Calculated properties

[PET-MAD-S 1.6 (machine-learned potential)] cubic O4Sc2Sr in Fd-3m, cubic: mean lattice thermal conductivity at 300 K = 7.497 W/(m K), mean lattice thermal conductivity at 300 K with a single isotope of each element = 7.511 W/(m K)